tetragonal InGaP2 (112) [zincblende (110)] deposited on cubic ScAuSn (110); r2SCAN+rVV10; ideal work of separation (W_sep): 1.53 J/m²; minimum distance across the interface d_min: 2.51 Å; interfacial dipole: 0.28 eV